Simulation summary

compound	space group	system	theory	result
PbCdRb2	Cmcm, orthorhombic	-	HSE06	computed energy band gap 0.33 eV
HfSTe	P3m1, trigonal	2D sheet, 2-layer slab	r²SCAN+D3(BJ)	electron affinity χ 4.65 eV